1. shcherbinaite (vanadium pentoxide): PBE (remark: doubtful: it includes the strain energy of another functional's geometry) ΔHf -2.29 eV per atom; vs experiment: formation enthalpy = -1552.4 kJ/mol
2. rutile titanium dioxide(001) surface [#136], thickness t = 4.4 Å: PBEsol average nearest-neighbor distance 1.865 Å, slab thickness d between the centres of the outermost atoms 2.857 Å, shortest interatomic distance 1.849 Å